compound  symmetry  case  experimental value  theory  remark  theoretical E_g [eV]
MoN  P63/mmc  -0.8% uniaxial strain along [0001]  unstrained MoN (hexagonal, ordered, P63mc): band gap 0 eV (a metal, no gap)  DFT (PBEsol)  -  0.00
Mo1 Se1 Te1  -  sheet  -  hybrid DFT (HSE06)  -  1.76
Ga4Te2SeS  -  sheet  -  PBE0@PBE  -  2.43
trigonal Ge3 Si8 Sn1  P3m1  +1% uniaxial strain along [0001]  -  GFN1-xTB (tight binding)  -  0.00
SnGe  Pmm2  -1% uniaxial strain along [010]  -  DFT (r2SCAN)  -  0.00
rhombohedral Ag2 Nb1 O6 Ta1  R-3  -  -  DFT (PBEsol)  -  1.37
HfNF  F-43m  -3.6% uniaxial strain along [111]  -  GW (G₀W₀@LDA)  doubtful: the step to a band edge, which was taken from another method's bands, may not hold here  5.49
tetragonal Au1 Na1 O1  P4/mmm  -  -  r2SCAN+D3(BJ)  doubtful: so small a gap may close between the k-points  0.03